Calculated properties

Cd3STe2 (Cm); HSE06@PBE; calculated E<sub>g</sub> (direct) 0.960 eV
ordered InP<sub>0.375</sub>As<sub>0.625</sub> (Pm), Pm atomic arrangement with 50% mixed pairs; DFT-HSE06; calculated E<sub>g</sub> (direct) 0.750 eV
ordered Ga<sub>0.6</sub>Al<sub>0.4</sub>As<sub>0.2</sub>Sb<sub>0.8</sub> (Cm); rev-vdW-DF2; calculated E<sub>g</sub> (direct) 0.423 eV
LaTaO4 (Cmc21), -3.6% biaxial strain in the (001) plane, other dimensions held; WC; calculated E<sub>g</sub> (direct) 3.509 eV
rutile GeO2 (P42/mnm), +2% biaxial strain in the (001) plane; DFT-PBEsol; calculated E<sub>g</sub> (direct) 1.036 eV; vs experimental value: unstrained GeO2 (rutile, P42/mnm): band gap 4.68 eV
Ga<sub>2</sub>AlAs<sub>3</sub> (Cm); PBE0@PBE; calculated E<sub>g</sub> (direct) 1.979 eV
LiScS<sub>2</sub> (R-3m); DFT-PBEsol; calculated E<sub>g</sub> (direct) 2.361 eV
YInAl<sub>2</sub>N<sub>4</sub> (Pmmm), 2.5 GPa; DFT-PBEsol; calculated E<sub>g</sub> (direct) 1.297 eV